Calculated properties

Task: estimate the r²SCAN result for interstitial O in V$_2$N (space group P-31m) (alternative low-energy site, O kicks out a host N atom and occupies its site, coordinated by 6 V and 1 N, 0.17 Å from the nearest ideal N position, with host N displaced off-lattice) (remark: not checked against measurements).
Answer: relative energy (above r2SCAN's most stable site, which has O next to 6 V and 2 N; without zero-point energy) 0.14 eV

Task: estimate the RPBE on rescaled r2SCAN geometries result for interstitial P in Mo$_3$Si (space group Pm-3n) (another low-energy site, P with 1 Si and 5 Mo neighbors, 1.42 Å from the nearest ideal Si lattice position) (remark: not checked against measurements).
Answer: relative energy (above r2SCAN's most stable site, which has P next to 1 Si and 3 Mo, host Si displaced off the lattice sites; without zero-point energy) -0.01 eV